rVV10 predicts that GeI2 (germanium diiodide) in R-3m, no. 166 has a harmonic average of the effective mass of holes over crystal directions of 1.736 m0. TASK gives CsNaPo in P4/nmm a harmonic average of the effective mass of holes over crystal directions of 1.063 m0. PBEsol gives Fr2ScAgCl6 (francium scandium silver chloride) in Fm-3m, no. 225 a harmonic average of the effective mass of holes over crystal directions of 0.851 m0, a G_VRH of 11.35 GPa, a polycrystalline Young's modulus (Hill) of 30.47 GPa, a C11 of 45.31 GPa, a C12 of 25.59 GPa and a C44 of 12.47 GPa. PBEsol predicts that Cs2MnBr6 in Fm-3m (remark: doubtful) has a harmonic average of the effective mass of holes over crystal directions of 1.221 m0. optB86b-vdW gives W2S3Te in Cm, no. 8 a harmonic average of the effective mass of holes over crystal directions of 0.902 m0. HSE06 gives InSO3H in P-1 (remark: doubtful) a harmonic average of the effective mass of holes over crystal directions of 1.765 m0. HISS predicts that Ba3Sr3BiSb2Cl3 in Cm has a harmonic average of the effective mass of holes over crystal directions of 0.621 m0, a frequency of the highest optical mode at Γ in the computed cell of 137.4 cm⁻¹ and a formation energy referenced to the R3m phases of BaSrSbCl and BaSrBiCl of -0.516 meV atom⁻¹. r2SCAN predicts that ZnGa4As4S in R3m, no. 160 has a harmonic average of the effective mass of holes over crystal directions of 0.164 m0.